[r²SCAN+U+V] orthorhombic TbVO3 [Pnma], element: V: mean r2SCAN linear-response U = 5.75 eV, mean linear-response V (metal–ligand, r2SCAN) = 0.93 eV
[r²SCAN+U+V] TbCrTeO6 [P-31c], element: Cr: mean r2SCAN linear-response U = 6.05 eV, mean linear-response V (metal–ligand, r2SCAN) = 1.01 eV